| formula | system | method | E_pot(t = 77.58 fs) − E_pot(perfect crystal) [eV] | E_pot(t = 113.13 fs) − E_pot(perfect crystal) [eV] | E_pot(t = 173.32 fs) − E_pot(perfect crystal) [eV] | E_pot(t = 257.43 fs) − E_pot(perfect crystal) [eV] | E_pot(t = 384.93 fs) − E_pot(perfect crystal) [eV] | E_pot(t = 579.93 fs) − E_pot(perfect crystal) [eV] |
|---|---|---|---|---|---|---|---|---|
| Sb2Te3 | recoiling Sb atom, tetradymite structure, bonded to 6 Te, 140-atom cell at 0 K, at r2SCAN+rVV10's lattice, kicked about 3° off the line of one of its bonds, away from that neighbour, 3° from pointing at a bonded neighbour, 127° from the c axis, on a line that passes 0.2 Å from the Te atom 3.2 Å ahead, one trajectory after a recoil of 22.6 eV | r²SCAN molecular dynamics | 10.81 | 5.70 | 8.54 | 11.23 | 10.90 | 9.01 |